Computed values

compound  symmetry  case  method  remark  result
clean (001)-oriented C54 TiSi2 surface  -  surface Ti atom (bonded to 8 Si, and to N of the adsorbate; 0.1 Å above the adsorbate-free surface's top heavy atom; one of 2 alike) beside intact adsorbed Sn(NMe2)4, coverage = 0.64/nm2  r2SCAN+rVV10  the thin slab distorts; the surface is metastable, as it has a lower form; partly dissociated, with a bond stretched by over 18%; at best metastable, as a reacted form is lower  Ti-Si bond length (min) 2.63 angstrom; maximum bond distance r_max(Ti–Si) 2.96 angstrom; Ti–N bond length to the adsorbate 2.06 angstrom
HfO2  Pca2_1  lanthanum substitutional on hafnium, charge 0, spin 1/2, about C1 symmetry, nucleus: Hf with 7 O at 2.02 to 2.25 Å, 2.1 Å from the atom with the most spin, mean of 2 alike  r2SCAN on HSE06 geometries  a lower, rearranged state exists; the electron may be partly the host's own  net unpaired spin inside the atomic Voronoi polyhedron -0.010 electrons
bare Ta(110) following chlorine adsorption, 6.5 × 10¹⁴ cm⁻² Cl added  -  reaction 1/2 Cl2(g) → Cl(surface), 0.92 nm² surface cell  r2SCAN+rVV10  this method missed its lab check  average ΔE of reaction over the coverage range from zero to the present coverage -3.64 eV; average ΔE of reaction over the coverage range from 4.3 per nm² to the present coverage -3.48 eV
GaAs  F-43m  periodically ordered alloy containing 1 Te_As per 8 As lattice sites, electrically neutral F-43m cell of Ga8As7Te, tensile test along [111], fully relaxed apart from the imposed strain  DFT (r2SCAN)  -  [1-10] lateral strain at a longitudinal tensile strain of 15% -2.2 %; [1-10] lateral strain at a longitudinal tensile strain of 16.2% -2.3 %; [1-10] lateral strain at a longitudinal tensile strain of 17.5% -2.2 %